r²SCAN predicts that Cs3HS2O8 (space group C2/m) has a K<sub>0</sub> of 23 GPa. r2SCAN+rVV10 predicts that La<sub>3</sub>N<sub>2</sub> (space group P-3m1, No. 164) has a wavelength of the reflectance dip of 540 nm and a reflectance at the dip of 20 %. r2SCAN+rVV10 gives AlTe<sub>4</sub>Zn<sub>2</sub> (space group P-42m, No. 111) a ρλ along the worst axis of 29.1 ×10⁻¹⁶ Ω m². r2SCAN+rVV10 predicts that GeHfNa<sub>2</sub>Te<sub>4</sub> (space group P2/m, No. 10) has an E<sub>f</sub> of -0.82 eV/atom.